Simulation summary

gallium arsenide (GaAs), substitutional B impurity at the As site, charge -2, Td symmetry, local vibrational mode: the only one, 3-fold degenerate; RPBE at r2SCAN's lattice; ω$_{harm}$ (64-site cell, 1 k-point) 590 1/cm
Ir(cod)* + O* → Ir(cyclo[CH$_{2}$CH$_{2}$CHCHCH$_{2}$CHCHCH])* + OH* on Ir(100), cod: 1,5-cyclooctadiene; rev-vdW-DF2; d(C–H) at the transition state for the bond being cleaved 1.42 Å; TS H···O distance (bond formation) 1.20 Å; modulus of the imaginary harmonic frequency of the transition structure on a rigid slab 1432 1/cm; net Bader charge of the adsorbate at the transition state -0.27 e; E$_{ZPE}$(TS) − E$_{ZPE}$(IS) -0.18 eV
Ta2N in P-31m, Ar trapped at a vacancy of N, the lowest of the inequivalent N sites, Ar next to 4 Ta and 2 N, host Ta displaced off the lattice sites; r2SCAN (remark: rough, from a coarse k-mesh); defect relaxation volume 17.4 Å^3
bare Al(111), band of the skeletal bend at C bonded to Mo and O (mixed with the skeletal bend at Mo bonded to three Al and five C; the 4th highest in wavenumber of 4 such; one mode per cell) at the reacting site after the step Mo(CO)6 → Mo(CO)5* + CO*, 1.1 nm² cell; PBEsol (remark: such values missed their lab check in r2SCAN+rVV10; the product may have lower forms); wave number (harmonic) 337 1/cm
Cu(110) with no preadsorbed species, band of the symmetric Cu-O stretch of O bonded to two Cu and Mo (one mode per cell) at the reacting site after the step MoO2Cl2 → MoO2Cl* + Cl*, cell area 1.1 nm²; r2SCAN+rVV10 (remark: the product may have lower forms); average length of the stretching bonds 2.041 Å; longitudinal Cartesian force constant between the bonded atoms 2.4 eV/Å²; share of the assigned vibration in the band 73 %
pristine m-WO$_{3}$(001), ordered monolayer of the thiol C11H25NS (R-SH → RS* + H*, R = 11-aminoundecyl, H* on a surface anion), molecules packed at 3.69 per nm², 2 to a cell; rev-vdW-DF2 (remark: not checked against measurements; protons moved, so the layer isn't quite the equation's product); ΔE$_{rxn}$ per molecule (vs uncoated surface + gas, negative if favourable) -1.84 eV; reaction energy per unit area relative to the uncoated surface and gas-phase molecules (negative = favorable) -6.8 eV/nm²
ordered Mg$_{0.75}$Cd$_{0.25}$Te in P$\bar{4}$3m, substitutional Cr impurity at the Mg site, ordered alloy; HSE06 (remark: this method missed its lab check); maximum stable charge state 1 e; lowest thermodynamically stable charge state -1 e
interstitial H near the interface of amorphous HfO2 on monolayer MoS2, 0.4 Å into the monolayer MoS2 from interface 2, bonded to 1 O at charge +1, bonded to 1 Hf at charge -1; TASK (remark: one site in one model; one charge is only metastable; the same calculation in HSE06 missed its lab check); trap energy above the valence band of 1L MoS$_{2}$, +1/0 transition 4.02 eV; trap energy above the valence band of 1L MoS$_{2}$, +1/-1 transition 2.81 eV
amorphous Ga-Zn oxide (Ga:Zn = 5:1), O atom (bonded to 4 Ga; 3.78 Å from the defect) at an O vacancy holding two H (charge +2; as one H on metal and a hydroxyl; the missing O was bonded to 3 Ga; nearest metals Ga at 1.8 Å, Ga at 2.0 Å, Ga at 2.2 Å, Ga at 3.1 Å and Zn at 3.6 Å); HSE06 on r2SCAN geometries (remark: such values missed their lab check; a learned potential made the glass); nuclear quadrupole coupling constant C_Q of ¹⁷O 1.84 MHz
aluminum nitride (AlN), substitutional Zn impurity at the Al site paired with a substitutional Zn impurity at the Al site, charge +1, spin 3/2, about Cs symmetry, nucleus: Al with 4 N at 1.87 to 1.91 Å, 1.91 Å from the atom with the most spin, mean of 2 alike, the higher in isotropic coupling's size of 2 such; r2SCAN on HSE06 geometries (remark: the isotropic part lacks core polarization); isotropic ²⁷Al HFCC -7.40 MHz; b(²⁷Al) = (A$_{∥}$ − A$_{iso}$)/2 0.32 MHz
hydroxylated hexagonal La$_{2}$O$_{3}$(0001) (10.0 OH/nm²), Cl atom (in Cl4Ta; bonded to Ta; one of 4 alike) of the adsorbed product of the step O-H* + TaCl5 → O-TaCl4* + HCl, adsorption density 0.83 nm⁻²; HSE06 ΔSCF on r2SCAN+rVV10 geometries (remark: its lab check passed, but had no case like this; one of several forms of this termination; the surface is metastable, as it has a lower form; the product may have lower forms; a little less sure, as it converged slowly); Cl 2p3/2 binding energy (referenced to the vacuum level of the adsorbate-free surface, calibrated to one measured line) 203.77 eV
gas-phase reaction Mg(Me-amd)2 → Mg(Me-amd) + Me-amd, Me-amd: N,N'-dimethylacetamidinato; a collision-limit estimate on ωB97M-V//PBE0-D3(BJ) (remark: not checked against measurements); upper-limit estimate of log10(k$_{∞}$ / s⁻¹) at T = 200 °C -27.5; upper-limit estimate of log10(k$_{∞}$ / s⁻¹) at T = 300 °C -19.1; upper-limit estimate of log10(k$_{∞}$ / s⁻¹) at T = 400 °C -13.1
α-quartz SiO2(0001) with 9.7 F per nm², after adsorbing 0.7 HF per nm², removal of one surface atom as SiF4(g), 1.44 nm² cell; RPBE//r2SCAN+rVV10 (remark: not checked against measurements; a rebuilt layer, which a real surface needn't reach; an upper bound); energy of removal at the most favourable site found, using surface ligands where any are needed 0.76 eV
α-molybdenum ditelluride, interstitial Au atom; DD-RSH-CAM; nearest-neighbour Au–Te distance, charge state +1 2.54 Å; nearest-neighbour Au–Te distance, charge state 0 2.82 Å; nearest-neighbour Au–Te distance, charge state -1 2.82 Å
H-covered AlN(0001), neutral Sb atom on N's site, H on three top atoms in four, 1.00 nm² cell; rev-vdW-DF2//r2SCAN+rVV10 (remark: r2SCAN+rVV10 missed its lab check; includes a rearrangement of the surface); segregation energy from the sixth atomic layer to the fourth atomic layer (negative if favourable) -0.89 eV
vacuum-separated HfO$_{2}$ (001) slab containing 6 cation layers and constructed from the monoclinic structure (space group P21/c), p(2×1), clean surfaces, 1 substitutional Ta at Hf sites with 1 N at O sites per 53 Å² cell, dopants in the middle of the film; r2SCAN+rVV10 (remark: not checked against measurements; the k-mesh can miss a band edge); ionization potential (IP) at the face with the higher vacuum level 7.40 eV; ionisation energy I measured to the lower of the slab's two vacuum levels 7.17 eV; electron affinity of the surface with the higher vacuum level 3.64 eV; lower-vacuum-level-side electron affinity 3.41 eV; calculated electronic band gap (counting any surface states) 3.8 eV
H-Ge(111) surface with each top Ge atom singly terminated, etch step (*Ge)SiH3 + HF(g) → *GeH + SiH3F(g) (HF breaking the last Si-Ge back bond), 1.25 nm² surface cell; HSE06-D3(BJ)//r2SCAN+rVV10 with a ωB97M-V cluster correction (remark: not checked against measurements); reactant adsorption energy (negative if bound) -0.15 eV; ΔE$_{rxn}$ with reactants and products at infinite separation -0.81 eV; adsorbed product complex energy with respect to the isolated reactants -0.97 eV; desorption energy of the gas-phase product 0.16 eV
amorphous HfO2 with 6.7 OH per nm², C atom (bonded to 2 H, N and C; one of 2 alike) of intact adsorbed HNEt2, coverage 0.84 per nm²; r2SCAN+rVV10 (remark: one small patch, and a learned potential made the glass); C-H bond length (min) 1.09 Å; longest C-H bond distance 1.10 Å; bond distance R(C–N) 1.48 Å; bond length d(C-C) 1.52 Å; perpendicular height above the outermost heavy atom of the adsorbate-free substrate -1.3 Å
ordered Hf$_{0.5}$Zr$_{0.5}$O$_{2}$ in Pc, substitutional Sr impurity at the Hf site paired with a substitutional Sr impurity at the Hf site, polar orthorhombic phase, Hf and Zr in alternate (001) planes, charge -1, spin 1/2, about C1 symmetry, nucleus: Hf with 7 O at 2.03 to 2.22 Å, 2.11 Å from the atom with the most spin; r2SCAN on HSE06 geometries (remark: this charge is never the stable one; the isotropic part lacks core polarization); isotropic hyperfine coupling constant of ¹⁷⁷Hf -22.0 MHz; ¹⁷⁷Hf dipolar HFC A$_{dip}$ (A∥ = A$_{iso}$ + 2A_dip) -0.76 MHz
strontium fluoride (SrF$_{2}$) in Fm$\bar{3}$m, decohesion between adjacent (111) planes, C1 (fluorite) crystal structure; r2SCAN (remark: this method missed its lab check; leaves out plastic flow and lattice trapping); mode I Griffith fracture toughness 0.296 MPa m^0.5
anatase (titanium dioxide), substitutional Mn impurity at the Ti site, total spin moment of 3 μB in the 0 charge state and 4 μB in the -1 charge state; r2SCAN (remark: such barriers missed their lab check, and real ones can be far lower); classical e⁻ capture barrier (CCD curve crossing, q$_{initial}$ = 0) 0.06 eV
tetragonal P42/nmc ZrO$_{2}$ with Sr and W substituting 6.25% and 6.25% of the cations, respectively, cell and ions relaxed to zero stress, single Zr$_{28}$Sr$_{2}$W$_{2}$O$_{64}$ SQS cell; LDA (remark: not checked against measurements); minimum pseudocubic lattice parameter 5.054 Å; median of the three pseudocubic lattice parameters 5.098 Å; max(a$_{pc}$, b$_{pc}$, c$_{pc}$) 5.128 Å
Pd substituting for Ta in amorphous Ir$_{45}$Ta$_{55}$, unweighted average over sites; PBEsol on r2SCAN geometries (remark: not checked against measurements; a learned potential made the glass; only 2 sites gave a value); E$_{sub}$ with μ_Pd and μ_Ta set to the bulk elements 0.04 eV
amorphous mixed oxide of indium, gallium and zinc in the atomic proportions 5:1:3, Zn atom (bonded to 4 O; 2.97 Å from the defect) at an O vacancy (charge 0; the missing O was bonded to 3 In and 1 Zn; nearest metals Zn at 1.7 Å, In at 2.0 Å, In at 2.2 Å, In at 2.8 Å and Zn at 3.0 Å); r2SCAN (remark: not checked against measurements; a learned potential made the glass; it may ionize in a larger cell; with the core hole its sign may differ); Zn 1s XPS binding energy shift (initial-state approximation) referenced to the mean of all Zn sites in the defect-free film 0.18 eV; initial-state contribution to the Zn 1s binding energy shift, referenced to the same atom with no defect present -0.02 eV
SiC in F-43m, N on C's site at the Si core of the 30° Shockley partial, Burgers vector 1/6⟨112⟩, line along ⟨110⟩, glide plane (111), core structure: glide set, with its core atoms paired along the line, one defect per 12.3 Å of line; r2SCAN (remark: this method missed its lab check in Si); dislocation binding energy of the defect with charge +1, positive if attractive 0.28 eV
reaction MoO2I2(g) + 4 CH3OH(g) → Mo(s) + 4 HCHO(g) + 2 H2(g) + I2(g) + 2 H2O(g); ωB97M(2) with measured sublimation enthalpies (remark: the same calculation in ωB97M-V missed its lab check); ΔH$_{rxn}$(298 K) 4.12 eV
HfO$_{2}$:(Sr,Mo) in the polar Pca2₁ phase, on 6.25% and 6.25% of cation sites respectively, cell and ions relaxed to zero stress, single Hf$_{28}$Sr$_{2}$Mo$_{2}$O$_{64}$ SQS cell; r2SCAN+rVV10; effective coordination number around Sr 6.8; average first-shell bond length of Sr 2.385 Å; effective coordination number around Hf 6.6; average first-shell bond length of Hf 2.128 Å; effective coordination number around Mo 5.9; average first-shell bond length of Mo 1.953 Å
gas-phase abstraction Mo((CH3)3CN)2Cl2 + H → Mo(CH3C(CH2)(CH3)N)((CH3)3CN)Cl2 + H2; ωB97X-D3(BJ) (remark: a species has a lower, rearranged form); reaction entropy ΔS$_{r}$ (298 K, 1 bar) 29.7 J/(mol K); ZPE contribution to the enthalpy of reaction -12.5 kJ/mol
wurtzite AlN alloyed with Li and Hf at 12.5% and 25% of the cation sites, respectively, zero external stress, single Al$_{30}$Hf$_{12}$Li$_{6}$N$_{48}$ SQS cell, concerted ferroelectric switching via layered hexagonal geometry; HSE06 on r2SCAN+rVV10 geometries; calculated electronic band gap (at the transition state) 2.8 eV
the gas-phase protolysis WOF4 + CH3C(O)OH → WO(CH3C(O)O)F3 + HF; ωB97M-V//ωB97X-D3(BJ) (remark: this method missed its lab check on transition metals' reaction enthalpies); heat of reaction ΔH at 298 K 0.8 kJ/mol; ΔG$_{r}$ at 1 bar and 100 °C 11.5 kJ/mol; ΔG$_{r}$ at 1 bar and 200 °C 14.2 kJ/mol; ΔG$_{r}$ at 1 bar and 300 °C 16.8 kJ/mol; ΔG$_{r}$ at 1 bar and 400 °C 19.3 kJ/mol
the reaction SiH3CH3* → SiH2CH3* + H* on Si-terminated IrSi(011) (axes b < a < c) precovered with 4.4 PF3 per nm², 1.57 nm² cell; RPBE//rev-vdW-DF2; reverse activation barrier from the separately adsorbed products 0.60 eV
gaseous Hf(C17H29)(C7H7) (C17H29 has SMILES CC(C)(C)c1cc(C(C)(C)C)[c-](C(C)(C)C)c1, C7H7 has SMILES C1=CC=C[CH-]C=C1), of the crystal in space group P21/c, Z = 4 (primitive cell), hypothetical packing adopted from the Zr analogue; r2SCAN on an unrelaxed geometry taken from a crystal; E[S = 1] − E[S = 0] 185 kJ/mol